Computed values

single Re atom on S-deficient freestanding monolayer 1T-TiS2, one S atom removed from the top surface, at the energy maximum along the penetration reaction coordinate; r²SCAN+rVV10; height above the mid-plane of the sheet -0.02 angstrom; QTAIM charge of Re 0.63 e; Hirshfeld-partitioned spin magnetization on Re 0.31 Bohr magnetons; total magnetic moment 1 Bohr magnetons; d_min(Re–S) 2.23 angstrom; d_min(Re–Ti) 2.56 angstrom